Computed values

Within r2SCAN on r2SCAN+rVV10 geometries, a surface C atom (bonded to 3 Si, and to Si of the adsorbate; level with the adsorbate-free surface's top heavy atom) beside reacted SiH4 (split into SiH3 (on C) and H (on Si)) on bare 4H-SiC(11-20) (adsorbed at an areal density of 0.93/nm²) (remark: other products may be lower) is found to have a ground-state Bader charge of C of -2.74 e and a net Bader charge of the core-ionized carbon atom, core-hole charge included of -2.38 e.